Computed values

Ca2Rh2Zn3 [C2/m] / r²SCAN / width of the hyperbolic region: 0.00 eV / average interband dielectric loss factor ε″ over the 800–2500 nm band: 36